First-principles data

According to r2SCAN with spin–orbit coupling, BSeF in R3m, no. 160 has a valence spin splitting of 0.00 meV, a conduction spin splitting of 0.00 meV and a conduction spin splitting coefficient α of 0.23 eV Å.

At the r2SCAN with spin–orbit coupling level, CsRb2CaBr5 in Immm, no. 71 shows a valence spin splitting of 0.00 meV, a valence spin splitting coefficient α of 0.00 eV Å, a conduction spin splitting of 0.00 meV and a conduction spin splitting coefficient α of 0.00 eV Å.

According to r2SCAN with spin–orbit coupling, NaSrAsO4 in Pnma has a valence spin splitting of 0.00 meV, a valence spin splitting coefficient α of 0.00 eV Å, a conduction spin splitting of 0.00 meV and a conduction spin splitting coefficient α of 0.00 eV Å.

According to r2SCAN with spin–orbit coupling, Li3Tl(NO3)4 in R32, no. 155 has a valence spin splitting of 1 meV, a conduction spin splitting of 20 meV and a conduction spin splitting coefficient α of 0.10 eV Å.

At the r2SCAN with spin–orbit coupling level, K3NaTl2Br6 in C2/m, no. 12 shows a valence spin splitting of 0.00 meV, a valence spin splitting coefficient α of 0.00 eV Å, a conduction spin splitting of 0.00 meV and a conduction spin splitting coefficient α of 0.00 eV Å.

At the r2SCAN with spin–orbit coupling level, stibioclaudetite (SbAsO3) in P21/c, no. 14 shows a valence spin splitting of 0.00 meV, a valence spin splitting coefficient α of 0.00 eV Å, a conduction spin splitting of 0.00 meV and a conduction spin splitting coefficient α of 0.00 eV Å.

According to r2SCAN with spin–orbit coupling, Rb2KAl3F12 in R-3m, no. 166 has a valence spin splitting of 0.00 meV, a valence spin splitting coefficient α of 0.00 eV Å, a conduction spin splitting of 0.00 meV and a conduction spin splitting coefficient α of 0.00 eV Å.

At the r2SCAN with spin–orbit coupling level, C8H10FNO4 in C2, no. 5 shows a valence spin splitting of 0.00 meV and a conduction spin splitting of 0.00 meV.

According to r2SCAN with spin–orbit coupling, Rb4Cu2BiAs in Amm2, no. 38 has a valence spin splitting of 56 meV, a valence spin splitting coefficient α of 0.57 eV Å, a conduction spin splitting of 0.00 meV and a conduction spin splitting coefficient α of 0.06 eV Å.

At the r2SCAN with spin–orbit coupling level, BaP2TeO8 in R32 shows a valence spin splitting of 0.00 meV, a conduction spin splitting of 47 meV and a conduction spin splitting coefficient α of 0.31 eV Å.

According to r2SCAN with spin–orbit coupling, CsS2 in I-42d, no. 122 has a valence spin splitting of 0.00 meV and a conduction spin splitting of 0.00 meV.

According to r2SCAN with spin–orbit coupling, Mg2GeS4 in I-42m, no. 121 has a valence spin splitting of 9 meV and a conduction spin splitting of 0.00 meV.

At the r2SCAN with spin–orbit coupling level, LiVFeSi in F-43m, no. 216 shows a valence spin splitting of 0.00 meV and a conduction spin splitting of 0.00 meV.

At the r2SCAN with spin–orbit coupling level, BaLaBiO4 in Imma, no. 74 shows a valence spin splitting of 0.00 meV, a valence spin splitting coefficient α of 0.00 eV Å, a conduction spin splitting of 0.00 meV and a conduction spin splitting coefficient α of 0.00 eV Å.

At the r2SCAN with spin–orbit coupling level, K2P3 in Fmmm, no. 69 shows a valence spin splitting of 0.00 meV, a valence spin splitting coefficient α of 0.00 eV Å, a conduction spin splitting of 0.00 meV and a conduction spin splitting coefficient α of 0.00 eV Å.

At the r2SCAN with spin–orbit coupling level, C14H8Cl2N4 in P21/c, no. 14 shows a valence spin splitting of 0.00 meV, a valence spin splitting coefficient α of 0.00 eV Å, a conduction spin splitting of 0.00 meV and a conduction spin splitting coefficient α of 0.00 eV Å.